Computed values

melt-quenched amorphous CH (atomic ratio C:H = 78:22, density 1.914 g/cm³) was studied in r²SCAN+rVV10 (remark: a learned potential made the glass; this method failed its lab check; its conductivities tend to be low), where its thermal conductivity (Allen-Feldman, 300 K) equals 1.35 W/(m·K) and its thermal diffusivity coefficient at 300 K equals 0.803 mm²/s.